| Formula | Symmetry | Method | Remark | Net magnetic moment [μB/atom] |
|---|---|---|---|---|
| Nd1 Si2 Tc6 | I4/mmm, tetragonal | r2SCAN meta-GGA | 4f moments left out | 0.00 |